Simulation summary

At the PET-OMat-S (machine-learned potential) level, Mg3Ni18Pt2B6 (Cm) (dopants far apart) shows a binding energy Eb of the defect pair (negative for attraction) of 0.089 eV.
According to DFT (PBEsol), Sb2Se25 (P1) (short dopant–dopant distance) (remark: doubtful) has a binding energy Eb of the defect pair (negative for attraction) of 0.420 eV.
At the r2SCAN meta-GGA level, Si9C8As (Cm) (short dopant–dopant distance) shows a binding energy Eb of the defect pair (negative for attraction) of -1.290 eV.
At the SevenNet-l3i5 (machine-learned potential) level, Cd9TeSe8 (R3m) (far pair) shows a binding energy Eb of the defect pair (negative for attraction) of -0.016 eV.
At the DFT (PBEsol) level, Sr3In6PbAs5 (P-62m) (middle pair) (remark: doubtful) shows a binding energy Eb of the defect pair (negative for attraction) of -0.248 eV.
At the DFT (PBE) level, Si6ON7 (Pm) (dopants far apart) (remark: doubtful: it includes the strain energy of another functional's geometry) shows a binding energy Eb of the defect pair (negative for attraction) of -1.292 eV.
At the r²SCAN+rVV10 level, Y4Sc2In2SN7 (I4mm) (middle pair) (remark: doubtful) shows a binding energy Eb of the defect pair (negative for attraction) of 1.003 eV.